Calculated properties

## CaFeOSe (P21)
TASK results
magnetization M: 0.00 μB/atom

## TiCuAl (Imma)
LDA results
magnetization M: 0.24 μB/atom

## TaMnRu2 (P4/mmm)
GAM results
magnetization M: 1.00 μB/atom

## MnPtNi4 (Cmmm), -0.75% [100] uniaxial strain
HSE06 results
magnetization M: 1.34 μB/atom